Formula  Space group  Case  Functional  Remark  Formation energy [eV per atom]
CuCd2GaTe3S  Cm, #8  -  GGA-PBEsol  -  -0.34
Ni5Cu  P-6m2, #187  -  r²SCAN  doubtful  0.05
BaRh2In5  Immm, #71  -  OFR2  doubtful: it includes the strain energy of another functional's geometry  -0.48
Al2AsSb  Pm  -  MS-B86bl  -  -0.32
ZrCo2Al  Pm-3m, #221  -  rev-vdW-DF2  doubtful: it includes the strain energy of another functional's geometry  -0.45
TaSe3  P21/m  sheet, 1 layer  r²SCAN+D3(BJ)  -  -0.68
HfZr2N  Immm, #71  -  TM  doubtful: it includes the strain energy of another functional's geometry  -1.00
Ba2InSnAs  P21/m, #11  -  GGA-PBEsol  -  -0.74
V5Mo  Cmmm, #65  -  HSE  -  -0.06
AgAu7CuSn2  Cm  -  r²SCAN  -  -0.03
TaPd2Zn  P4/mmm  -  HSE  doubtful: it includes the strain energy of another functional's geometry  -0.55
Cs4KAu5  P4/mmm  -  HSE  doubtful: it includes the strain energy of another functional's geometry  -0.25
AgRhAl4Cu4  P4/m, #83  -  GGA-PBEsol  -  -0.39
BeMgGe2N4  Ama2  -  GGA-PBEsol  doubtful: two programs disagree under PBEsol  -0.61
Ti2VSn2S10  C2/m, #12  -  r²SCAN+D3(BJ)  -  -1.05
YMoO3  Pnma, #62  -  GGA-PBEsol  not the ground state; doubtful  -2.53
Pd8AuSn2  Immm, #71  -  HSE  doubtful: it includes the strain energy of another functional's geometry  -0.51
Pb6STe5  P-3m1  -  HSE  -  -0.47
SrPdAl3  I4mm, #107  -  r²SCAN+rVV10  -  -0.56
Ti10AlGa  C2/m, #12  -  OFR2  doubtful: it includes the strain energy of another functional's geometry  -0.18
ZrNbFe3Co  R3m, #160  -  GGA-PBEsol  not the ground state  -0.23
SrVAlS4  P4/nbm, #125  -  HSE  -  -1.58
HfVTa4Si4  P4/m, #83  -  vdW-DF-C09  doubtful: it includes the strain energy of another functional's geometry  -0.60
Cd3ZnSTe2Se  Pm, #6  -  BEEF-vdW  -  -0.50